Relaxed structures from a DFT study of Ca at the Σ7 (321)[-111] symmetric tilt grain boundary in bcc Mo

They can include metastable forms and reference structures, such as a clean host or a free molecule. Learned potentials proposed many of the starting structures, and made any amorphous part.

A periodic cell (CaMo149), relaxed in r2SCAN with the first 20 atoms held:
150
Lattice="7.2764 6.8065 0 -6.3669 6.8065 0 0 0 25.7458" pbc="T T T"
Mo -0.894 1.156 0.536
Mo -4.533 7.961 0.536
Mo -1.804 7.962 0.536
Mo 0.925 7.962 0.536
Mo 3.654 7.962 0.536
Mo -1.869 3.673 0.943
Mo 0.859 3.672 0.943
Mo 3.588 3.673 0.943
Mo -0.05 10.479 0.943
Mo 2.678 10.479 0.943
Mo 0.036 1.312 23.963
Mo -3.602 8.119 23.963
Mo -0.873 8.119 23.963
Mo 1.855 8.119 23.963
Mo 4.584 8.119 23.963
Mo -2.767 5.698 24.999
Mo -0.039 5.698 24.999
Mo 2.69 5.698 24.999
Mo 5.419 5.698 24.999
Mo 1.78 12.504 24.999
Mo -5.469 5.989 2.037
Mo -2.74 5.989 2.037
Mo -0.013 5.989 2.034
Mo 2.717 5.99 2.04
Mo 5.444 5.988 2.039
Mo -0.014 1.669 2.893
Mo -3.655 8.474 2.896
Mo -0.926 8.476 2.893
Mo 1.806 8.474 2.892
Mo 4.536 8.476 2.893
Mo -3.643 4.055 3.63
Mo -0.915 4.055 3.627
Mo 1.811 4.055 3.619
Mo -1.827 10.861 3.633
Mo 0.906 10.86 3.626
Mo -4.568 6.482 4.527
Mo -1.842 6.482 4.525
Mo 0.89 6.479 4.534
Mo 3.615 6.482 4.535
Mo 6.347 6.483 4.529
Mo -1.84 2.11 5.368
Mo 0.886 2.119 5.372
Mo -2.752 8.925 5.366
Mo -0.018 8.919 5.355
Mo 2.714 8.918 5.357
Mo -2.733 4.524 6.181
Mo -0.009 4.532 6.18
Mo 2.724 4.531 6.193
Mo -0.91 11.334 6.176
Mo 1.809 11.334 6.182
Mo -0.008 0.154 7.033
Mo -3.654 6.96 7.034
Mo -0.926 6.968 7.034
Mo 1.802 6.974 7.04
Mo 4.538 6.963 7.04
Mo -0.94 2.567 7.915
Mo 1.785 2.577 7.902
Mo -1.831 9.385 7.88
Mo 0.92 9.384 7.869
Mo 3.623 9.393 7.899
Mo 3.608 4.98 8.645
Mo -4.543 4.991 8.676
Mo -1.822 4.999 8.702
Mo 0.899 4.982 8.685
Mo 0 11.811 8.706
Mo -2.753 7.445 9.544
Mo -0.007 7.466 9.543
Mo 5.468 7.469 9.546
Mo 2.741 7.439 9.565
Mo -5.462 7.456 9.553
Mo -0.825 9.704 10.384
Mo -0.01 3.039 10.506
Mo 2.683 3.015 10.466
Mo -2.726 3.055 10.513
Mo 1.843 9.835 10.488
Mo 1.703 5.434 11.109
Mo -3.683 5.455 11.096
Mo -0.934 5.462 11.112
Mo 0.98 12.244 11.111
Ca 4.521 5.256 11.265
Mo -0.876 1.125 12.094
Mo -4.511 7.94 12.136
Mo -1.791 7.936 12.105
Mo 0.963 7.929 12.125
Mo 3.662 7.981 12.152
Mo -2.754 5.724 13.425
Mo 1.812 12.551 13.444
Mo -0.053 5.741 13.45
Mo 2.654 5.744 13.468
Mo 5.472 5.819 13.546
Mo -1.784 3.2 13.806
Mo 0.939 3.183 13.783
Mo -2.708 10.021 13.847
Mo 0.023 10.021 13.778
Mo 2.752 10.004 13.782
Mo -4.539 7.679 14.938
Mo -1.821 7.689 14.927
Mo 0.895 7.692 14.932
Mo 6.376 7.695 14.933
Mo 3.618 7.696 14.957
Mo -3.63 5.167 15.787
Mo -0.908 5.169 15.785
Mo 1.819 5.176 15.785
Mo 4.555 5.176 15.797
Mo 0.925 11.973 15.795
Mo -0.003 2.789 16.528
Mo 2.723 2.791 16.52
Mo -0.915 9.595 16.525
Mo 1.807 9.598 16.52
Mo 4.542 9.592 16.519
Mo -2.713 7.146 17.423
Mo 0.012 7.149 17.424
Mo 2.739 7.149 17.426
Mo 5.472 7.149 17.434
Mo -5.442 7.151 17.424
Mo -1.809 4.703 18.26
Mo 0.918 4.699 18.259
Mo 3.645 4.701 18.262
Mo 0.013 11.509 18.261
Mo 2.743 11.508 18.261
Mo -0.906 2.278 19.078
Mo 1.825 2.276 19.077
Mo -1.815 9.084 19.073
Mo 0.914 9.084 19.075
Mo 3.64 9.086 19.075
Mo -3.63 6.636 19.933
Mo -0.901 6.635 19.932
Mo 1.826 6.637 19.935
Mo 4.555 6.635 19.935
Mo 0.919 13.443 19.936
Mo -2.718 4.2 20.8
Mo 0.011 4.199 20.8
Mo 2.739 4.199 20.797
Mo -0.899 11.006 20.8
Mo 1.83 11.007 20.8
Mo 0.913 1.787 21.58
Mo -2.725 8.593 21.58
Mo 0.003 8.595 21.581
Mo 2.731 8.594 21.579
Mo 5.459 8.593 21.58
Mo -4.547 6.116 22.441
Mo -1.82 6.116 22.44
Mo 0.909 6.115 22.439
Mo 3.638 6.114 22.441
Mo 6.367 6.116 22.44
Mo -0.918 3.731 23.41
Mo 1.81 3.734 23.411
Mo -1.828 10.539 23.407
Mo 0.9 10.538 23.41
Mo 3.63 10.539 23.41

A periodic cell (CaMo149), relaxed in r2SCAN with the first 20 atoms held:
150
Lattice="7.2764 6.8065 0 -6.3669 6.8065 0 0 0 25.7458" pbc="T T T"
Mo -0.894 1.156 0.536
Mo -4.533 7.961 0.536
Mo -1.804 7.962 0.536
Mo 0.925 7.962 0.536
Mo 3.654 7.962 0.536
Mo -1.869 3.673 0.943
Mo 0.859 3.672 0.943
Mo 3.588 3.673 0.943
Mo -0.05 10.479 0.943
Mo 2.678 10.479 0.943
Mo 0.036 1.312 23.963
Mo -3.602 8.119 23.963
Mo -0.873 8.119 23.963
Mo 1.855 8.119 23.963
Mo 4.584 8.119 23.963
Mo -2.767 5.698 24.999
Mo -0.039 5.698 24.999
Mo 2.69 5.698 24.999
Mo 5.419 5.698 24.999
Mo 1.78 12.504 24.999
Mo -5.468 6.019 2.039
Mo -2.741 6.02 2.042
Mo -0.013 6.021 2.04
Mo 2.717 6.021 2.039
Mo 5.446 6.02 2.039
Mo -0.017 1.722 2.889
Mo -3.655 8.529 2.887
Mo -0.928 8.529 2.889
Mo 1.802 8.529 2.887
Mo 4.53 8.529 2.889
Mo -3.644 4.11 3.63
Mo -0.914 4.111 3.632
Mo 1.815 4.11 3.625
Mo -1.826 10.918 3.629
Mo 0.904 10.917 3.628
Mo -4.572 6.557 4.527
Mo -1.845 6.559 4.525
Mo 0.886 6.558 4.524
Mo 3.615 6.557 4.525
Mo 6.345 6.558 4.525
Mo -1.84 2.199 5.362
Mo 0.89 2.2 5.362
Mo -2.751 9.006 5.366
Mo -0.021 9.008 5.361
Mo 2.707 9.009 5.362
Mo -2.739 4.624 6.177
Mo -0.013 4.623 6.167
Mo 2.716 4.626 6.179
Mo -0.917 11.432 6.172
Mo 1.812 11.432 6.178
Mo -0.009 0.271 7.035
Mo -3.649 7.074 7.036
Mo -0.921 7.072 7.034
Mo 1.806 7.081 7.029
Mo 4.538 7.078 7.029
Mo -0.921 2.71 7.914
Mo 1.804 2.706 7.914
Mo -1.835 9.516 7.905
Mo 0.887 9.515 7.908
Mo 3.625 9.509 7.91
Mo -4.542 5.109 8.667
Mo -1.819 5.116 8.674
Mo 0.905 5.119 8.668
Mo 3.648 5.112 8.658
Mo 0.003 11.918 8.667
Mo -5.457 7.601 9.548
Mo -2.733 7.6 9.544
Mo -0.02 7.621 9.54
Mo 2.717 7.614 9.53
Mo 5.464 7.608 9.537
Mo 2.747 3.163 10.522
Mo 1.827 9.966 10.543
Mo -2.711 3.144 10.56
Mo 0.019 3.153 10.578
Mo -0.902 9.97 10.57
Mo 1.736 5.657 10.94
Mo -0.968 5.594 11.046
Mo 4.545 5.63 11.001
Mo 0.902 12.405 11.027
Mo -3.675 5.586 11.053
Mo -0.853 1.145 12.136
Mo -4.5 7.949 12.129
Mo -1.764 7.954 12.138
Mo 3.71 7.983 12.12
Mo 0.962 7.964 12.15
Ca 2.717 5.373 13.271
Mo 5.553 5.554 13.346
Mo -2.743 5.576 13.386
Mo -0.122 5.557 13.378
Mo 1.799 12.375 13.373
Mo 0.867 3.021 13.934
Mo -1.803 3.06 13.876
Mo 0.046 9.885 13.898
Mo 2.755 9.888 13.878
Mo -2.639 9.698 13.959
Mo -4.574 7.512 14.937
Mo -1.823 7.531 14.946
Mo 0.899 7.514 14.914
Mo 3.652 7.549 14.934
Mo 6.354 7.518 14.93
Mo -0.92 5.036 15.785
Mo 1.798 5.047 15.829
Mo -3.636 5.055 15.773
Mo 4.553 5.057 15.769
Mo 0.916 11.853 15.789
Mo -0.03 2.649 16.533
Mo 4.519 9.445 16.517
Mo 1.805 9.473 16.536
Mo 2.719 2.655 16.55
Mo -0.903 9.464 16.559
Mo -5.455 7.032 17.43
Mo -2.727 7.039 17.435
Mo 0.005 7.047 17.423
Mo 2.738 7.036 17.421
Mo 5.468 7.031 17.432
Mo -1.81 4.606 18.264
Mo 0.921 4.606 18.253
Mo 3.654 4.601 18.264
Mo 0.007 11.408 18.262
Mo 2.741 11.404 18.261
Mo -0.915 2.195 19.072
Mo 1.815 2.195 19.074
Mo -1.819 8.997 19.086
Mo 0.912 8.993 19.083
Mo 3.637 8.993 19.073
Mo -3.636 6.56 19.939
Mo -0.903 6.554 19.932
Mo 1.825 6.56 19.929
Mo 4.553 6.559 19.935
Mo 0.915 13.367 19.936
Mo -2.725 4.141 20.806
Mo 0.005 4.141 20.813
Mo 2.731 4.141 20.802
Mo -0.902 10.946 20.806
Mo 1.826 10.948 20.804
Mo 0.909 1.733 21.578
Mo -2.728 8.54 21.578
Mo 0.003 8.539 21.58
Mo 2.731 8.54 21.579
Mo 5.458 8.54 21.578
Mo -4.552 6.081 22.446
Mo -1.825 6.082 22.448
Mo 0.904 6.082 22.445
Mo 3.632 6.081 22.445
Mo 6.362 6.082 22.447
Mo -0.915 3.713 23.413
Mo 1.813 3.715 23.42
Mo -1.827 10.521 23.416
Mo 0.901 10.521 23.417
Mo 3.63 10.52 23.416

A slab (CaMo150), relaxed in r2SCAN with the first 20 atoms held:
151
Lattice="7.2764 6.8065 0 -6.3669 6.8065 0 0 0 37.22" pbc="T T F"
Mo 0.014 1.483 17.141
Mo -3.624 8.29 17.141
Mo -0.895 8.29 17.141
Mo 1.833 8.29 17.141
Mo 4.562 8.29 17.141
Mo -2.746 5.765 18.059
Mo -0.018 5.765 18.059
Mo 2.711 5.765 18.059
Mo 5.44 5.765 18.059
Mo 1.801 12.571 18.059
Mo -0.871 1.008 19.441
Mo -4.51 7.814 19.441
Mo -1.781 7.814 19.441
Mo 0.948 7.814 19.441
Mo 3.676 7.814 19.441
Mo -1.858 3.556 19.504
Mo 0.871 3.555 19.504
Mo 3.599 3.556 19.504
Mo -0.039 10.362 19.504
Mo 2.69 10.362 19.504
Ca 0.158 1.578 5.014
Mo -2.763 5.765 6.478
Mo -0.028 5.754 6.497
Mo 2.74 5.76 6.507
Mo 5.491 5.784 6.476
Mo 1.802 12.519 6.488
Mo -1.849 3.381 7.241
Mo -2.761 10.178 7.226
Mo -0.046 10.172 7.24
Mo 2.701 10.162 7.248
Mo 0.899 3.42 7.285
Mo -4.533 7.752 7.912
Mo -1.812 7.757 7.945
Mo 0.913 7.755 7.953
Mo 3.645 7.754 7.952
Mo 6.374 7.752 7.951
Mo -3.601 5.331 8.822
Mo -0.881 5.342 8.819
Mo 1.864 5.335 8.832
Mo 4.579 5.319 8.829
Mo 0.943 12.128 8.829
Mo -2.693 2.902 9.662
Mo 0.035 2.893 9.678
Mo 2.773 2.892 9.662
Mo -0.874 9.702 9.653
Mo 1.856 9.704 9.656
Mo -5.423 7.271 10.5
Mo -2.701 7.274 10.498
Mo 0.027 7.272 10.499
Mo 2.76 7.272 10.498
Mo 5.489 7.267 10.493
Mo -1.81 4.834 11.372
Mo 0.921 4.833 11.368
Mo 3.654 4.832 11.363
Mo 0.016 11.64 11.367
Mo 2.743 11.64 11.372
Mo -0.898 2.402 12.196
Mo 1.834 2.404 12.201
Mo -1.804 9.21 12.201
Mo 0.921 9.208 12.199
Mo 3.649 9.207 12.196
Mo -3.63 6.78 13.039
Mo -0.902 6.78 13.038
Mo 1.829 6.779 13.037
Mo 4.557 6.781 13.036
Mo 0.918 13.587 13.035
Mo -2.713 4.347 13.893
Mo 0.014 4.348 13.893
Mo 2.742 4.348 13.896
Mo -0.894 11.155 13.891
Mo 1.835 11.153 13.891
Mo 0.919 1.927 14.705
Mo -2.718 8.735 14.706
Mo 0.011 8.734 14.706
Mo 2.739 8.734 14.707
Mo 5.468 8.734 14.704
Mo -4.546 6.286 15.542
Mo -1.818 6.285 15.543
Mo 0.911 6.285 15.544
Mo 3.64 6.285 15.544
Mo 6.368 6.284 15.544
Mo -0.895 3.864 16.474
Mo 1.834 3.864 16.472
Mo -1.804 10.669 16.475
Mo 0.923 10.67 16.474
Mo 3.652 10.671 16.474
Mo -2.747 5.81 20.866
Mo -0.019 5.81 20.866
Mo 2.71 5.81 20.866
Mo 5.438 5.81 20.866
Mo 1.8 12.616 20.866
Mo 0.007 1.53 21.752
Mo -3.631 8.337 21.752
Mo -0.902 8.337 21.752
Mo 1.826 8.337 21.752
Mo 4.555 8.337 21.752
Mo -3.626 3.906 22.439
Mo -0.898 3.906 22.44
Mo 1.831 3.906 22.44
Mo -1.807 10.713 22.439
Mo 0.922 10.713 22.439
Mo -4.559 6.332 23.366
Mo -1.831 6.332 23.366
Mo 0.898 6.332 23.366
Mo 3.627 6.332 23.366
Mo 6.355 6.332 23.366
Mo -1.828 1.971 24.19
Mo 0.901 1.971 24.19
Mo -2.737 8.777 24.19
Mo -0.009 8.777 24.19
Mo 2.72 8.777 24.19
Mo -2.731 4.385 25.005
Mo -0.002 4.385 25.005
Mo 2.727 4.385 25.005
Mo -0.912 11.192 25.005
Mo 1.817 11.192 25.005
Mo -0.004 0.011 25.859
Mo -3.642 6.817 25.859
Mo -0.914 6.817 25.859
Mo 1.815 6.817 25.859
Mo 4.544 6.817 25.859
Mo -0.892 2.453 26.721
Mo 1.837 2.453 26.721
Mo -1.802 9.26 26.721
Mo 0.927 9.26 26.721
Mo 3.655 9.26 26.721
Mo -4.521 4.879 27.568
Mo -1.792 4.879 27.568
Mo 0.936 4.878 27.568
Mo 3.665 4.879 27.568
Mo 0.027 11.685 27.568
Mo -5.437 7.314 28.402
Mo -2.708 7.314 28.402
Mo 0.021 7.314 28.402
Mo 2.749 7.314 28.402
Mo 5.478 7.314 28.402
Mo -2.731 2.933 29.27
Mo -0.003 2.933 29.27
Mo 2.726 2.933 29.27
Mo -0.912 9.74 29.27
Mo 1.816 9.74 29.27
Mo -3.692 5.359 29.974
Mo -0.963 5.359 29.974
Mo 1.766 5.359 29.974
Mo 4.494 5.359 29.974
Mo 0.856 12.165 29.974
Mo -4.572 7.757 30.718
Mo -1.844 7.757 30.718
Mo 0.885 7.757 30.719
Mo 3.614 7.757 30.719
Mo 6.342 7.757 30.718

A slab (CaMo149), relaxed in r2SCAN with the first 20 atoms held:
150
Lattice="7.2764 6.8065 0 -6.3669 6.8065 0 0 0 37.22" pbc="T T F"
Mo 0.014 1.483 17.141
Mo -3.624 8.29 17.141
Mo -0.895 8.29 17.141
Mo 1.833 8.29 17.141
Mo 4.562 8.29 17.141
Mo -2.746 5.765 18.059
Mo -0.018 5.765 18.059
Mo 2.711 5.765 18.059
Mo 5.44 5.765 18.059
Mo 1.801 12.571 18.059
Mo -0.871 1.008 19.441
Mo -4.51 7.814 19.441
Mo -1.781 7.814 19.441
Mo 0.948 7.814 19.441
Mo 3.676 7.814 19.441
Mo -1.858 3.556 19.504
Mo 0.871 3.555 19.504
Mo 3.599 3.556 19.504
Mo -0.039 10.362 19.504
Mo 2.69 10.362 19.504
Mo -2.734 5.776 6.504
Mo -0.005 5.776 6.504
Mo 2.724 5.776 6.504
Mo 5.452 5.776 6.504
Mo 1.814 12.582 6.504
Mo -1.852 3.376 7.247
Mo 0.877 3.376 7.247
Mo 3.605 3.376 7.247
Mo -0.033 10.182 7.247
Mo 2.696 10.182 7.247
Mo -4.536 7.758 7.956
Mo -1.808 7.758 7.956
Mo 0.921 7.758 7.956
Mo 3.65 7.758 7.956
Mo 6.378 7.758 7.956
Mo -3.6 5.328 8.821
Mo -0.872 5.328 8.821
Mo 1.857 5.329 8.821
Mo 4.586 5.329 8.821
Mo 0.947 12.135 8.821
Mo -2.687 2.897 9.654
Mo 0.042 2.897 9.654
Mo 2.77 2.897 9.654
Mo -0.868 9.704 9.654
Mo 1.861 9.704 9.654
Mo -5.423 7.27 10.501
Mo -2.695 7.271 10.501
Mo 0.034 7.271 10.501
Mo 2.763 7.27 10.501
Mo 5.491 7.271 10.501
Mo -1.807 4.832 11.37
Mo 0.922 4.832 11.37
Mo 3.651 4.832 11.37
Mo 0.012 11.638 11.37
Mo 2.741 11.638 11.37
Mo -0.898 2.402 12.201
Mo 1.83 2.402 12.201
Mo -1.808 9.209 12.201
Mo 0.921 9.209 12.201
Mo 3.649 9.209 12.201
Mo -3.63 6.78 13.04
Mo -0.901 6.78 13.04
Mo 1.827 6.78 13.04
Mo 4.556 6.78 13.04
Mo 0.918 13.586 13.04
Mo -2.714 4.348 13.892
Mo 0.015 4.348 13.892
Mo 2.743 4.347 13.892
Mo -0.895 11.154 13.892
Mo 1.834 11.154 13.892
Mo 0.92 1.928 14.705
Mo -2.718 8.734 14.705
Mo 0.01 8.734 14.705
Mo 2.739 8.734 14.705
Mo 5.468 8.734 14.705
Mo -4.546 6.284 15.543
Mo -1.817 6.285 15.543
Mo 0.912 6.285 15.543
Mo 3.641 6.285 15.543
Mo 6.369 6.285 15.543
Mo -0.894 3.864 16.474
Mo 1.834 3.864 16.474
Mo -1.805 10.671 16.474
Mo 0.924 10.671 16.475
Mo 3.653 10.67 16.474
Mo -2.743 5.811 20.863
Mo -0.023 5.812 20.868
Mo 2.706 5.812 20.868
Mo 5.437 5.812 20.864
Mo 1.8 12.622 20.87
Mo 0.005 1.537 21.75
Mo 4.553 8.343 21.748
Mo -3.633 8.343 21.752
Mo -0.907 8.34 21.753
Mo 1.822 8.341 21.75
Mo -3.63 3.911 22.44
Mo -0.899 3.911 22.447
Mo 1.831 3.909 22.44
Mo -1.809 10.716 22.44
Mo 0.919 10.715 22.438
Mo -4.558 6.337 23.353
Mo -1.838 6.339 23.372
Mo 0.894 6.341 23.369
Mo 3.624 6.337 23.363
Mo 6.355 6.339 23.361
Mo -1.829 1.979 24.182
Mo 0.903 1.967 24.198
Mo -2.739 8.778 24.205
Mo -0.009 8.783 24.193
Mo 2.724 8.784 24.184
Mo -2.731 4.404 25.011
Mo -0.005 4.394 25.004
Mo 2.723 4.39 25.001
Mo -0.914 11.191 25.005
Mo 1.818 11.205 25.01
Mo -0.001 0.02 25.842
Mo 4.547 6.819 25.843
Mo -3.637 6.828 25.892
Mo -0.91 6.83 25.883
Mo 1.809 6.827 25.863
Mo -0.9 2.475 26.711
Mo 1.829 2.472 26.727
Mo -1.809 9.255 26.717
Mo 0.935 9.263 26.708
Mo 3.657 9.271 26.708
Mo -4.522 4.888 27.573
Mo -1.793 4.9 27.569
Mo 0.94 4.896 27.562
Mo 3.655 4.881 27.553
Mo 0.018 11.67 27.555
Mo -5.465 7.317 28.386
Mo -2.717 7.337 28.442
Mo 2.761 7.311 28.364
Mo 5.473 7.316 28.369
Mo -0.008 7.337 28.466
Mo -0.044 2.987 29.249
Mo -0.867 9.794 29.198
Mo -2.735 2.948 29.26
Mo 2.717 2.912 29.253
Mo 1.849 9.757 29.264
Mo -0.937 5.325 29.965
Mo 4.495 5.349 29.97
Mo -3.665 5.406 29.976
Mo 1.775 5.361 29.995
Mo 0.849 12.145 29.967
Mo 1.104 7.749 30.719
Mo 3.628 7.743 30.7
Mo 6.296 7.749 30.7
Mo -4.793 7.781 30.677
Ca -1.899 8.054 31.569

A slab (CaMo149), relaxed in r2SCAN with the first 20 atoms held:
150
Lattice="7.2764 6.8065 0 -6.3669 6.8065 0 0 0 37.22" pbc="T T F"
Mo 0.014 1.483 17.141
Mo -3.624 8.29 17.141
Mo -0.895 8.29 17.141
Mo 1.833 8.29 17.141
Mo 4.562 8.29 17.141
Mo -2.746 5.765 18.059
Mo -0.018 5.765 18.059
Mo 2.711 5.765 18.059
Mo 5.44 5.765 18.059
Mo 1.801 12.571 18.059
Mo -0.871 1.008 19.441
Mo -4.51 7.814 19.441
Mo -1.781 7.814 19.441
Mo 0.948 7.814 19.441
Mo 3.676 7.814 19.441
Mo -1.858 3.556 19.504
Mo 0.871 3.555 19.504
Mo 3.599 3.556 19.504
Mo -0.039 10.362 19.504
Mo 2.69 10.362 19.504
Ca -2.768 9.747 6.005
Mo -5.433 5.827 6.51
Mo -2.716 5.798 6.535
Mo 0.019 5.82 6.499
Mo 5.422 5.767 6.512
Mo 2.695 5.938 6.514
Mo 2.689 10.212 7.231
Mo -1.841 3.376 7.261
Mo 0.755 3.369 7.271
Mo 0.098 10.216 7.275
Mo -1.785 7.692 8.036
Mo 6.343 7.746 7.969
Mo -4.551 7.787 7.992
Mo 0.91 7.782 7.964
Mo 3.627 7.789 7.967
Mo -3.607 5.327 8.837
Mo 1.886 5.302 8.789
Mo 4.579 5.297 8.779
Mo -0.868 5.351 8.842
Mo 0.952 12.144 8.829
Mo 2.779 2.889 9.626
Mo -0.895 9.708 9.632
Mo -2.693 2.904 9.665
Mo 0.031 2.9 9.67
Mo 1.868 9.71 9.685
Mo -5.437 7.272 10.508
Mo -2.698 7.273 10.524
Mo 0.047 7.265 10.524
Mo 2.761 7.267 10.501
Mo 5.478 7.256 10.499
Mo -1.807 4.838 11.378
Mo 0.925 4.836 11.362
Mo 3.645 4.826 11.358
Mo 0.005 11.637 11.363
Mo 2.738 11.636 11.378
Mo -0.897 2.406 12.201
Mo 1.837 2.408 12.181
Mo -1.805 9.212 12.194
Mo 0.917 9.209 12.196
Mo 3.656 9.205 12.207
Mo -3.631 6.788 13.038
Mo -0.898 6.778 13.046
Mo 1.832 6.777 13.044
Mo 4.553 6.774 13.034
Mo 0.915 13.594 13.037
Mo -2.715 4.347 13.897
Mo 0.02 4.343 13.891
Mo 2.744 4.346 13.886
Mo -0.896 11.154 13.889
Mo 1.834 11.153 13.892
Mo 0.918 1.927 14.713
Mo -2.722 8.735 14.7
Mo 0.009 8.735 14.704
Mo 2.739 8.732 14.706
Mo 5.467 8.733 14.708
Mo -4.548 6.284 15.543
Mo -1.817 6.285 15.543
Mo 0.912 6.284 15.544
Mo 3.64 6.282 15.543
Mo 6.367 6.283 15.542
Mo -0.895 3.864 16.475
Mo 1.833 3.864 16.475
Mo -1.806 10.669 16.472
Mo 0.923 10.671 16.473
Mo 3.653 10.67 16.475
Mo -2.749 5.811 20.866
Mo -0.019 5.811 20.867
Mo 2.71 5.81 20.866
Mo 5.438 5.81 20.866
Mo 1.8 12.616 20.867
Mo 0.005 1.532 21.751
Mo -3.632 8.338 21.752
Mo -0.904 8.338 21.751
Mo 1.825 8.338 21.752
Mo 4.554 8.337 21.752
Mo -3.627 3.906 22.439
Mo -0.899 3.907 22.439
Mo 1.83 3.907 22.44
Mo -1.808 10.713 22.44
Mo 0.921 10.713 22.44
Mo -4.561 6.332 23.366
Mo -1.832 6.332 23.366
Mo 0.897 6.332 23.366
Mo 3.626 6.332 23.366
Mo 6.354 6.332 23.366
Mo -1.829 1.971 24.19
Mo 0.899 1.972 24.19
Mo -2.739 8.778 24.19
Mo -0.01 8.778 24.19
Mo 2.719 8.778 24.19
Mo -2.732 4.386 25.005
Mo -0.004 4.386 25.005
Mo 2.725 4.386 25.005
Mo -0.913 11.192 25.005
Mo 1.816 11.193 25.005
Mo -0.006 0.012 25.859
Mo -3.644 6.818 25.859
Mo -0.916 6.818 25.859
Mo 1.813 6.818 25.859
Mo 4.542 6.818 25.859
Mo -0.894 2.454 26.722
Mo 1.835 2.454 26.721
Mo -1.804 9.261 26.721
Mo 0.925 9.261 26.721
Mo 3.654 9.261 26.721
Mo -4.523 4.879 27.568
Mo -1.794 4.879 27.568
Mo 0.934 4.88 27.568
Mo 3.663 4.879 27.568
Mo 0.025 11.686 27.568
Mo -5.439 7.315 28.402
Mo -2.71 7.315 28.402
Mo 0.019 7.315 28.402
Mo 2.747 7.315 28.402
Mo 5.476 7.315 28.402
Mo -2.733 2.934 29.27
Mo -0.005 2.934 29.27
Mo 2.724 2.934 29.27
Mo -0.914 9.741 29.27
Mo 1.814 9.741 29.27
Mo -3.693 5.36 29.974
Mo -0.965 5.36 29.974
Mo 1.764 5.36 29.975
Mo 4.493 5.36 29.974
Mo 0.854 12.166 29.974
Mo -4.574 7.758 30.718
Mo -1.846 7.758 30.718
Mo 0.883 7.758 30.718
Mo 3.611 7.758 30.718
Mo 6.34 7.758 30.718
